Calculated properties

compound; symmetry; system; theory; remark; result
Sn3CoIr2Sc3; #189; -; HSE06; -; "density of states N(E) averaged over approximately EF ± 0.4 eV 0.248 states/eV per atom; degree of spin polarisation around EF -17.16 %; highest spin moment of any atom 1.211 μB"
InMg5; #12; -; r2SCAN+D3(BJ)-ATM; doubtful; density of states N(E) averaged over approximately EF ± 0.4 eV 0.356 states/eV per atom
Nb3TiC2N2; #139; Mo_Nb (next to 2 C and 4 N), 1-in-12 replacement; HSE06; -; density of states N(E) averaged over approximately EF ± 0.4 eV 0.289 states/eV per atom
FeMn7; #225; -; r2SCAN; -; "density of states N(E) averaged over approximately EF ± 0.4 eV 1.251 states/eV per atom; degree of spin polarisation around EF 14.18 %; highest spin moment of any atom 1.776 μB"
TiNi3Si8; R-3m; Ge substituting for Si (site 1 of 4), 12.5% Ge; LAK; -; density of states N(E) averaged over approximately EF ± 0.4 eV 0.363 states/eV per atom
alpha-ThSi2-type LaGe2; -; -; r2SCAN; -; density of states N(E) averaged over approximately EF ± 0.4 eV 0.430 states/eV per atom
Fe4Ti3Zr; #123; neutral Ti_Zr, 32 atoms/cell; r2SCAN; doubtful; density of states N(E) averaged over approximately EF ± 0.4 eV 0.387 states/eV per atom
Cu5Pt7; #5; Ga_Pt (site 3 of 5), 1-in-21 replacement; PBEsol; -; density of states N(E) averaged over approximately EF ± 0.4 eV 0.833 states/eV per atom
Rh3S8; R-3; P substituting for S (4-fold site), 1 in 24; MS-B86bl; -; density of states N(E) averaged over approximately EF ± 0.4 eV 0.301 states/eV per atom
Ni4Pt4Fe3; #71; -; PBEsol; -; "density of states N(E) averaged over approximately EF ± 0.4 eV 1.063 states/eV per atom; degree of spin polarisation around EF -33.73 %; highest spin moment of any atom 2.890 μB"
SnGa6Ag; #123; Mg_Ag, 1-in-4 replacement; r2SCAN+SOC; -; density of states N(E) averaged over approximately EF ± 0.4 eV 0.344 states/eV per atom
Al3Cr; #139; W_Cr, 1-in-8 replacement; PBEsol; -; "density of states N(E) averaged over approximately EF ± 0.4 eV 0.400 states/eV per atom; degree of spin polarisation around EF -0.81 %; net magnetic moment of the simulation cell (spin only) 0.987 μB; highest spin moment of any atom 1.909 μB"